{"compound": "clean Si0.5Ge0.5(100)-p(2×2) with asymmetric dimers after uptake of 6.5 HF/nm²", "system": "in-plane supercell area: 1.23 nm2", "method": "r2SCAN+rVV10", "remark": "a rebuilt layer, which a real surface needn't reach; one random arrangement of the alloy", "mean Bader charge of surface Ge bonded to 1 added H, after modification [e]": 0.31, "mean length of the intact back bonds to Ge, Si after the modification (surface Ge bonded to 1 H of the added atoms) [Å]": 2.438}